DFT results

Bi3AsTe3S3 (space group P1) by rev-vdW-DF2 => density 6.61 g cm⁻³, ΔE vs. competing phases 38 meV/atom
Pd4Au (space group I4/m, tetragonal) by r²SCAN => density 13.39 g cm⁻³, ΔE vs. competing phases 4 meV/atom, energy of cohesion 4.01 eV atom⁻¹, total density of states (TDOS) at EF 1.21 per eV per atom
chalcopyrite cadmium silicon arsenide, gap: HSE06, wavelength: 589, thickness: 500 by an independent-particle absorption spectrum with spin-orbit coupling (r2SCAN, with HSE06's shift) => computed SOC-included offset of the absorption edge above Eg 0.18 eV, SOC-included refractive index at a wavelength of 589 nm 3.95, Δn (589 nm, with SOC) 0.005
Mg2ZnO3 (space group Cmc2_1, orthorhombic) by r²SCAN => formation energy -2.46 eV atom⁻¹
W2N (ditungsten nitride) (space group P6_3/mmc, hexagonal), temperature: 300, grain: 20, mass of: N, mass: 56.0 by Boltzmann equation in r2SCAN+rVV10, with N's mass set to 56 => mean phonon Γ/ω at 300 K (r2SCAN BTE, atomic mass of one species altered) 0.29 %, relative coherence contribution to the lattice thermal conductivity at 300 K (BTE, r2SCAN, one element's mass changed) 0.13 %, four-phonon contribution to the total scattering rate of heat-carrying phonons at 300 K with one element's mass modified (BTE, r2SCAN) 2.8 %, phonon MFP at 50% κL accumulation at 300 K from the r2SCAN BTE with the atomic mass of one element modified 72.2 nm
Sc3SnO (space group P4/mbm, tetragonal) by r²SCAN => rigidity modulus 51 GPa, elastic modulus 132 GPa
RuNbO4 (space group I41md) by r²SCAN => rigidity modulus 100 GPa, elastic modulus 265 GPa
BaTe2 (space group I4/mcm) by HSE => average volume per atom 39.1 A^3/atom
Zr3Zn2O (space group P4_132, cubic), (111) surface plane by r²SCAN => surface energy σ 1.70 J m-2
ZrAsH (space group P-6m2), (11-22) surface by r²SCAN => surface energy σ 1.65 J m-2
LaHTe (space group P-6m2, hexagonal), carriers: holes, per-atom: 0.05 by GGA-PBEsol => superconducting transition temperature at a doping of 0.05 holes per atom 2.2 K, Tc (anisotropic, 0.05 holes/atom) 4.2 K, electron-phonon coupling constant λ at a doping of 0.05 holes per atom 0.54, electron-phonon-coupling-weighted log-average phonon energy at a hole concentration of 0.05 per atom 14.4 meV
Zn3Sb2O8 (space group P2_1/c, monoclinic) by r2SCAN+rVV10 => average volume per atom 12.9 A^3/atom
PdIn3Sn4 (space group I4/mmm, tetragonal), (101) surface plane by r2SCAN+rVV10 (remark: perhaps lowered by a distortion) => surface energy σ 0.31 J m-2
RbSbBrF3 (space group P-1, triclinic) by r2SCAN+rVV10 => LTC in the direction of easiest heat flow at 300 K from the phonon Boltzmann equation at the r2SCAN level 0.81 W m-1 K-1
La3In2Ga3O12 (space group Ia-3d, cubic) by an independent-particle absorption spectrum (r2SCAN, shifted to HSE06's gap) => Δn at 589 nm (for hν < direct Eg) 0.000, refractive index n at 589 nm (below the direct band gap) 1.96, computed absorption onset relative to the band gap 0.13 eV, birefringence (λ = 589 nm) 0.000, n(589 nm) 1.957
AlAsO3 (aluminum arsenite) (space group R-3, rhombohedral) by r2SCAN+rVV10 => average sound velocity vm 2.44 km/s, maximum speed of sound in any direction 8.37 km/s, slowest speed of sound in any crystal direction 1.50 km/s, characteristic acoustic impedance of the polycrystalline material 20.9 MRayl, Cahill's glass limit of the phonon thermal conductivity at 300 K 1.04 W m-1 K-1